Simulation summary

- H2O adsorbed on Si(100)-(2×1), with one OH and one H on each dimer, and every OH on the same side of the row, coverage 0.85 per nm², intact: r²SCAN+rVV10 length of the shortest O-H···O H-bond, measured from the surface H atom to the acceptor 1.70 Å, largest-magnitude change in O-H bond length on adsorption (signed) 0.016 Å
- bis(N,N'-diisopropylacetamidinato)iron adsorbed on α-cristobalite SiO2(101) with 4.9 single silanols per nm², coverage 0.61 per nm², intact: r²SCAN+rVV10 shortest hydrogen bond donated by surface O-H groups, H···N distance 1.80 Å, largest-magnitude change in Fe-N bond length on adsorption (signed) 0.146 Å, largest-magnitude change in C-N bond length on adsorption (signed) 0.026 Å, largest Δd(C-C) on adsorption -0.010 Å
- SeEt2 adsorbed on hydroxylated α-Al2O3(0001), with 15.3 bridging OH per nm², coverage 0.73 × 10¹⁴ cm⁻², molecular state: r²SCAN+rVV10 shortest hydrogen bond donated by surface O-H groups, H···Se distance 2.54 Å
- H$_2$O$_2$ adsorption complex on hydroxylated rutile SnO$_2$(110) (4.7 terminal OH/nm², 4.7 bridging OH/nm²), coverage 0.78 × 10¹⁴ cm⁻², molecular state: r²SCAN+rVV10 length of the shortest O-H···O H-bond, measured from the surface H atom to the acceptor 1.71 Å, largest-magnitude change in O-H bond length on adsorption (signed) 0.024 Å, largest Δd(O-O) on adsorption -0.001 Å
- trisilylamine adsorbed on TiN(111), with a full layer of O in the places of the next N, and H on one O in three, coverage 1.08 per nm², intact: r²SCAN+rVV10 (remark: an idealized termination) shortest hydrogen bond donated by surface O-H groups, H···N distance 1.80 Å, largest-magnitude change in Si-N bond length on adsorption (signed) 0.027 Å
- Si(OEt)4 adsorbed on amorphous Si3N4 with 4.3 NH2 and 4.3 NH per nm², coverage 0.86 × 10¹⁴ cm⁻², molecular state: r²SCAN+rVV10 (remark: one small patch, and a learned potential made the glass; the surface is metastable, as it has a lower form) shortest hydrogen bond donated by surface N-H groups, H···O distance 2.09 Å, largest-magnitude change in C-O bond length on adsorption (signed) 0.016 Å
- acetone adsorbed on hydroxylated anatase TiO2(001), with 4.7 terminal OH per nm², coverage 0.78 per nm², intact: r²SCAN+rVV10 (remark: the real surface's reconstruction is left out; at best metastable, as a reacted form is lower in r2SCAN+rVV10) length of the shortest O-H···O H-bond, measured from the surface H atom to the acceptor 1.57 Å, largest-magnitude change in C-O bond length on adsorption (signed) 0.015 Å, largest Δd(C-C) on adsorption -0.015 Å